DFT results

compound	symmetry	case	method	phonon contribution to the resistivity at 77 K from Ziman's formula with the r2SCAN functional and any spin-orbit coupling (SOC) correction [μΩ·cm]
AcIn3	P63/mmc	spin-orbit: if heavy	the Boltzmann equation for a metal (r2SCAN, scaled by Ziman's formula, with PBEsol's spin-orbit correction)	6.32
GaZn2Pt3	#47	spin-orbit: if heavy	the Boltzmann equation for a metal (r2SCAN, scaled by Ziman's formula, with PBEsol's spin-orbit correction)	1.41
AuLa5Te4	#139	spin-orbit: if heavy	the Boltzmann equation for a metal (r2SCAN, scaled by Ziman's formula, with PBEsol's spin-orbit correction)	23.43
Ta3Ga2	P4/mbm	spin-orbit: if heavy	the Boltzmann equation for a metal (r2SCAN, scaled by Ziman's formula, with PBEsol's spin-orbit correction)	3.13
Cu2BaNaSb2	#164	spin-orbit: if heavy	the Boltzmann equation for a metal (r2SCAN, scaled by Ziman's formula, with PBEsol's spin-orbit correction)	4.57
tungsten phosphide	#105	-	the Boltzmann equation for a metal (r2SCAN, scaled by Ziman's formula, with PBEsol's spin-orbit correction)	2.62
GaPtLi	#164	spin-orbit: if heavy	the Boltzmann equation for a metal (r2SCAN, scaled by Ziman's formula, with PBEsol's spin-orbit correction)	2.36
Zn2CsSb2	#139	spin-orbit: if heavy	the Boltzmann equation for a metal (r2SCAN, scaled by Ziman's formula, with PBEsol's spin-orbit correction)	8.18